Simulation summary

Measurements on InSb (F-43m) find a work function of 4.77 eV (300 K, photoelectric emission). r²SCAN+rVV10 gives indium antimonide-IV (100) (No. 63) a vacuum work function of 4.3 eV.
G0W0 with spin-orbit coupling predicts that Mg2Sn2As3P (C2) has a computed E_g of 1.6 eV.